Computed values

crystal  system  functional  remark  result
α-cristobalite SiO2(101) with 4.9 single silanols per nm²  reaction O-Ru(EtCp)* + O3 → O-Ru(EtCpO3)* (oxidant's insertion; following O-H* + Ru(EtCp)(dmpd) → O-Ru(EtCp)* + Hdmpd; the grafted Ru is bonded to one O and one OH of the surface; dmpd = 2,4-dimethylpentadienyl), 1.63 nm² cell  rev-vdW-DF2//r2SCAN+rVV10  not checked against measurements; a spin crossing wasn't calculated; its electronic state is in doubt; one determinant describes ozone poorly; the surface has already gained unpaired spins  activation energy from the adsorbed state 0.83 eV; energetic span of the reaction path (largest rise from any state to a later one) 0.83 eV
gas-phase DEA channel HfCl(OH) + e⁻ → HfCl⁻ + OH  -  ωB97M-V//ωB97X-D3(BJ)  not checked against measurements; the spin-orbit correction may lower a closed shell slightly too much  thermodynamic threshold energy at 0 K 5.44 eV